Compound  Space group  System  Functional  Remark  Result
orthorhombic W2SiC  Imm2, orthorhombic  -  OFR2  -  density of states within about 0.2 eV of the Fermi level 0.248 states/eV per atom; mean Fermi velocity 4.510 10⁵ m/s
trigonal Ti3SSe3Te2  P3m1, trigonal  -  BEEF-vdW  -  density of states within about 0.2 eV of the Fermi level 0.410 states/eV per atom
orthorhombic NbVAu8  Cmmm, orthorhombic  -  HSE06  -  density of states within about 0.2 eV of the Fermi level 0.342 states/eV per atom; spin polarisation near the Fermi level -18.12 %; largest spin moment on one atom 2.076 μB
monoclinic Zn4S2SeTe  C2/m, monoclinic  -  PBEsol  -  density of states within about 0.2 eV of the Fermi level 0.183 states/eV per atom
rhombohedral SrAu2Ga  R-3m, rhombohedral  -  WC  -  density of states within about 0.2 eV of the Fermi level 0.444 states/eV per atom; mean Fermi velocity 7.863 10⁵ m/s
tetragonal SrMnAs  P4/nmm, tetragonal  -  HSE06+D3(BJ)  not the ground state; doubtful: it relaxed to a cell whose proportions differ from the given one's by over 8%  density of states within about 0.2 eV of the Fermi level 0.250 states/eV per atom; spin polarisation near the Fermi level -94.94 %; shear modulus (Hill average) 38.64 GPa; Young's modulus (Hill average) 91.27 GPa; elastic constant C11 115.0 GPa; elastic constant C12 32.45 GPa
Ca2PtGaO6  R-3  at 8 GPa  r²SCAN  -  density of states within about 0.2 eV of the Fermi level 0.500 states/eV per atom
tetragonal Ag4SnSb  P4/mmm, tetragonal  +1.5% equibiaxial strain in (110)  OFR2  -  density of states within about 0.2 eV of the Fermi level 0.343 states/eV per atom; mean in-plane stress, positive in tension 1.399 GPa